With DFT-r2SCAN, we obtain for B on Si's site next to interstitial O in diamond cubic Si [Fd-3m] (charge -1, C1 but nearly Cs symmetry, local vibrational mode: the 4th highest of 5) a Δω_harm (¹¹B→¹⁰B at defect B) of 2.6 1/cm.